Computed values

The La(Zr)-F(O) complex in zircon-type ZrSiO4 (charge -1, spin 1/2, about Cs symmetry, nucleus: Si with 4 O at 1.61 to 1.63 Å, 3.66 Å from the atom with the most spin, mean of 2 alike) was studied in HSE06 (remark: this charge is never the stable one; the isotropic part lacks core polarization), where its ²⁹Si principal hyperfine coupling constant (smallest in magnitude) equals -0.29 MHz, its median-magnitude eigenvalue of A(²⁹Si) equals 0.45 MHz and its ²⁹Si A-tensor eigenvalue of greatest magnitude equals -1.70 MHz.
Within HSE06, B on Si's site next to N on O's site in Si2N2O (space group Cmc21) (charge -1, spin 1/2, about C1 symmetry, nucleus: Si with 4 N at 1.69 to 1.75 Å, 1.69 Å from the atom with the most spin) (remark: the isotropic part lacks core polarization) is found to have a ²⁹Si principal hyperfine coupling constant (smallest in magnitude) of 34.4 MHz, a median-magnitude eigenvalue of A(²⁹Si) of 39.0 MHz and a ²⁹Si A-tensor eigenvalue of greatest magnitude of 40.1 MHz.
The point defect Co(i) in Si (charge 0, spin 1/2, about D3d symmetry, nucleus: Si with 4 Si at 2.36 to 2.37 Å, 3.52 Å from the atom with the most spin, mean of 2 alike) was studied in HSE06 (remark: not HSE06's ground state; the isotropic part lacks core polarization), where its ²⁹Si principal hyperfine coupling constant (smallest in magnitude) equals -8.39 MHz, its median-magnitude eigenvalue of A(²⁹Si) equals -8.39 MHz and its ²⁹Si A-tensor eigenvalue of greatest magnitude equals -9.61 MHz.
Si on B's site next to a vacancy of N in h-BN (space group P63/mmc) (at the measured lattice, charge +1, spin 1/2, about C2 symmetry, nucleus: Si with 2 N at 1.71 Å, part of the defect, 2.21 Å from the atom with the most spin) was studied in HSE06 (remark: the isotropic part lacks core polarization), where its ²⁹Si principal hyperfine coupling constant (smallest in magnitude) equals 89.4 MHz, its median-magnitude eigenvalue of A(²⁹Si) equals 153 MHz and its ²⁹Si A-tensor eigenvalue of greatest magnitude equals 161 MHz.
The Si(Hf)-F(O) complex in HfO2 (space group Pca21, #29) (charge 0, spin 1/2, on the O site with 3 Hf at a mean 2.10 Å, about C1 symmetry, nucleus: Si with 3 O at 1.69 to 1.72 Å, part of the defect and with the most spin) was studied in HSE06 (remark: this charge is never the stable one; the electron may be partly the host's own; the isotropic part lacks core polarization), where its ²⁹Si principal hyperfine coupling constant (smallest in magnitude) equals -1643 MHz, its median-magnitude eigenvalue of A(²⁹Si) equals -1646 MHz and its ²⁹Si A-tensor eigenvalue of greatest magnitude equals -1818 MHz.
Within HSE06, the v(Si)-P(Si) complex in 3C-SiC (space group F-43m, #216) (3C polytype, charge 0, spin 3/2, about Cs symmetry, nucleus: Si with 4 C at 1.84 to 1.90 Å, 1.84 Å from the atom with the most spin) (remark: the isotropic part lacks core polarization) is found to have a ²⁹Si principal hyperfine coupling constant (smallest in magnitude) of 9.59 MHz, a median-magnitude eigenvalue of A(²⁹Si) of 9.97 MHz and a ²⁹Si A-tensor eigenvalue of greatest magnitude of 10.3 MHz.
Within HSE06, the Al(Si)-Al(Si) complex in zircon-type HfSiO4 (charge -1, spin 1/2, about Cs symmetry, nucleus: Si with 4 O at 1.62 to 1.63 Å, 3.95 Å from the atom with the most spin) (remark: this charge is never the stable one; the isotropic part lacks core polarization) is found to have a ²⁹Si principal hyperfine coupling constant (smallest in magnitude) of 0.70 MHz, a median-magnitude eigenvalue of A(²⁹Si) of 1.29 MHz and a ²⁹Si A-tensor eigenvalue of greatest magnitude of 1.35 MHz.
Within HSE06, Ge on Si's site next to Ge on Si's site in β-Si3N4 (space group P63/m) (charge -1, spin 1/2, about C1 symmetry, nucleus: Si with 4 N at 1.66 to 1.74 Å, 3.07 Å from the atom with the most spin) (remark: this charge is never the stable one; the isotropic part lacks core polarization) is found to have a ²⁹Si principal hyperfine coupling constant (smallest in magnitude) of -36.2 MHz, a median-magnitude eigenvalue of A(²⁹Si) of -36.3 MHz and a ²⁹Si A-tensor eigenvalue of greatest magnitude of -50.0 MHz.
Al on Hf's site next to Si on Hf's site in HfZrO4 (space group Pc) (polar orthorhombic phase, Hf and Zr in alternate (001) planes, charge 0, spin 1/2, about C1 symmetry, nucleus: Si with 4 O at 1.67 to 1.70 Å, part of the defect, 2.86 Å from the atom with the most spin) was studied in HSE06 (remark: a lower, rearranged state exists; the isotropic part lacks core polarization), where its ²⁹Si principal hyperfine coupling constant (smallest in magnitude) equals 0.52 MHz, its median-magnitude eigenvalue of A(²⁹Si) equals 1.77 MHz and its ²⁹Si A-tensor eigenvalue of greatest magnitude equals 1.78 MHz.
The point defect Co(Si) in zincblende SiGe (an ordered alloy, charge 0, spin 1/2, about C3v symmetry, nucleus: Si with 4 Ge at 2.39 to 2.41 Å, 3.97 Å from the atom with the most spin, mean of 3 alike) was studied in HSE06 (remark: may be spin-contaminated; the isotropic part lacks core polarization), where its ²⁹Si principal hyperfine coupling constant (smallest in magnitude) equals -16.8 MHz, its median-magnitude eigenvalue of A(²⁹Si) equals -18.0 MHz and its ²⁹Si A-tensor eigenvalue of greatest magnitude equals -25.0 MHz.